Simulation summary

| Crystal | Space group | System | observed | Functional | Result |
|---|---|---|---|---|---|
| Ba₂Au₂Sn | Immm, No. 71 | (100) biaxial strain, ε = -1.5% | - | MACE-MPA-0 (machine-learned potential) | lowest zone-center optical phonon frequency (negative if imaginary) 46.95 cm-1 |
| SrMgZn₂ | Amm2, No. 38 | - | - | r2SCAN+SOC | ΔHf -0.13 eV atom⁻¹ |
| wurtzite BeO | P63mc | +1% biaxial strain in the (10-10) plane | unstrained BeO (P63mc): electronic permittivity = 2.9 (from n squared), refractive index = 1.679 (extrapolated to infinite wavelength) | GGA-PBEsol | lowest zone-center optical phonon frequency (negative if imaginary) 319.4 cm-1; average high-frequency dielectric constant 3.130; polarization-averaged long-wavelength refractive index 1.769 |
| Ge₂Ga₂Se₅ | R3m, No. 160 | - | - | rVV10 | ΔHf -0.35 eV atom⁻¹ |